{"compound": "fluorinated monoclinic ZrO2(-111), with 18.0 F per nm²", "system": "reaction ZrCl3* + F* + HCl(g) → ZrCl4* + HF(g) at a top Zr atom (originally bonded to 6 F; already out on the surface, 6.4 Å from its lattice site), in a rebuilt form of the surface, 1.33 nm² cell", "method": "HSE06-D3(BJ)//r²SCAN+rVV10", "remark": "not checked against measurements; a state may be metastable; the surface has many rebuilt forms, and lower ones may exist; the surface is metastable, as it has a lower form", "reaction energy of the ligand's uptake [eV]": 0.36}